According to r2SCAN meta-GGA, CrRu/a-Al2O3 (remark: a learned potential made the glass) has an electrode work function (WF) after interface cleavage of 4.19 eV and a W_sep (unrelaxed) of 2.08 J/m².
According to HSE06 + spin-orbit coupling, the Ga0.625In0.375Sb/Ga0.8125In0.1875Sb heterojunction, (110) orientation, at the in-plane lattice constant of GaSb has a conduction band discontinuity ΔEc (positive if higher in Ga0.8125In0.1875Sb) of -0.00163 eV, a valence band discontinuity ΔEv (positive if higher in Ga0.625In0.375Sb) of 0.118 eV and a theoretical Eg(In0.1875Ga0.8125Sb) of 0.452 eV.
At the r2SCAN+rVV10 with HSE06 band edges level, Au2O3(110) (Fdd2) on a C(100) (Fd-3m) substrate shows a valence band discontinuity ΔEv (positive if higher in Au2O3) of -0.0320 eV and a conduction band discontinuity ΔEc (positive if higher in Au2O3) of -2.84 eV.
According to r2SCAN+rVV10 with HSE06 band edges, monolayer PtSe2 on RhTe2 (remark: this method failed a lab check: a barrier's change between two contacts, against spectra) has an electron barrier height of 0.832 eV and a hole barrier height of 0.910 eV.
At the r2SCAN meta-GGA level, SrNi5P2 (space group Immm) shows a formation energy per atom of -0.57 eV per atom.
At the r2SCAN+rVV10 level, Co2AlSi2(0001) (P-3m1) on top of ZnGeO3(0001) (R-3) shows a shortest distance across the interface of 1.80 Å and an interfacial dipole shift of 0.949 eV.
At the r2SCAN+rVV10 with HSE06 band edges level, Ca2Si(100) (Pnma) on a Si(111) (Fd-3m) substrate shows a valence band discontinuity ΔEv (positive if higher in Ca2Si) of 0.432 eV and a conduction band discontinuity ΔEc (positive if higher in Ca2Si) of -0.00708 eV.
According to r2SCAN+rVV10, HgI2(001) (P42/nmc) on top of MoSe2(0001) (P63/mmc) has a work of separation (WoS) of 0.215 J/m², a shortest distance across the interface of 3.63 Å and an interfacial dipole shift of -0.0164 eV.